formula & case & functional & remark & result \\
\hline
wurtzite AlN alloyed with Ga and La at 12.5% and 12.5% of the cation sites, respectively & stress-free, one quasi-random Al36Ga6La6N48 cell, lowest unconstrained path found for polarization reversal in 48 formula units & r2SCAN+rVV10 & not checked against measurements & ferroelectric switching barrier 48.3 meV per formula unit \\
polar orthorhombic (Pca21) HfO2 with Y on 6.25% of the cation sites and Ta on 6.25% of the cation sites & (001) film at 0% biaxial strain, one quasi-random Hf28Y2Ta2O64 cell, uniform polarization reversal with the polar and spacer layers swapping roles & PBEsol & not checked against measurements & ferroelectric switching barrier 67.4 meV per formula unit; total energy change on polarization reversal with the dopant configuration frozen -1.8 meV per formula unit; ferroelectric polarization P$_{s}$ along c, half of the total reversal 2P_s 53.8 μC/cm2 \\
cation-codoped polar orthorhombic Hf$_{0.5}$Zr$_{0.5}$O$_{2}$ containing Mg (3.12% of cation sites) and Ta (6.25% of cation sites) & stress-free, one quasi-random Zr15Hf14Ta2MgO64 cell, uniform polarization reversal with the polar and spacer layers swapping roles & r2SCAN+rVV10 & not checked against measurements; another path to the same state is lower & ferroelectric switching barrier 85.2 meV per formula unit \\
wurtzite AlN alloyed with Ca and Hf at 16.7% and 16.7% of the cation sites, respectively & (0001) film at -3% biaxial strain, one quasi-random Al32Ca8Hf8N48 cell, lowest unconstrained path found for polarization reversal in 48 formula units & LDA & not checked against measurements & ferroelectric switching barrier 61.7 meV per formula unit \\
Pca2₁ Hf$_{0.5}$Zr$_{0.5}$O$_{2}$ with 6.25% Mg on cation sites, compensated by vacancies on 3.12% of O sites & (111) film at +2% biaxial strain, one quasi-random Hf15Zr15Mg2O62 cell, uniform polarization reversal through the tetragonal structure & PBEsol & not checked against measurements; the tetragonal structure is distorted & ferroelectric switching barrier 18.3 meV per formula unit; total energy change on polarization reversal with the dopant configuration frozen -3.8 meV per formula unit; ferroelectric polarization P$_{s}$ along c, half of the total reversal 2P_s 42.1 μC/cm2 \\
orthorhombic Pca2_1 HfO$_{2}$:Mg (3.12% of cation sites) with compensating vacancies on 1.56% and additional uncompensated vacancies on 1.56% of the O sites & stress-free, one quasi-random Hf31MgO62 cell, uniform polarization reversal through the tetragonal structure & HSE06 on r2SCAN+rVV10 geometries & not checked against measurements & ferroelectric switching barrier 67.9 meV per formula unit \\
Pca2₁ Hf$_{0.75}$Zr$_{0.25}$O$_{2}$ with 12.5% Y on cation sites, compensated by vacancies on 3.12% of O sites & stress-free, one quasi-random Hf21Zr7Y4O62 cell, uniform polarization reversal with the polar and spacer layers swapping roles & PBEsol & not checked against measurements & ferroelectric switching barrier 44.3 meV per formula unit; total energy change on polarization reversal with the dopant configuration frozen 41.6 meV per formula unit; ferroelectric polarization P$_{s}$ along c, half of the total reversal 2P_s 41.6 μC/cm2 \\
wurtzite Al$_{0.67}$Sc$_{0.33}$N with Si on 2.08% of the cation sites and C on 2.08% of the anion sites & stress-free, one quasi-random Al31Sc16SiCN47 cell, lowest unconstrained path found for polarization reversal in 48 formula units & r2SCAN+rVV10 & not checked against measurements & ferroelectric switching barrier 58.7 meV per formula unit \\